Simulation summary

According to rev-vdW-DF2, Ru(CH3NC(CH3)NCH2)(Me-amd)(CO)2 adsorbed on Ru(10-11) (Me-amd: N,N'-dimethylacetamidinate) has a nearest-neighbour distance from adsorbate Ru to surface Ru of 2.79 Å, a d$_{min}$(C–Ru), adsorbate C to surface Ru of 2.01 Å, a d$_{min}$(N–Ru), adsorbate N to surface Ru of 2.06 Å, a d$_{max}$(Ru-N) within the adsorbate of 2.11 Å, a d$_{max}$(C-N) within the adsorbate of 1.48 Å and a longest C–C bond in the adsorbed species of 1.53 Å.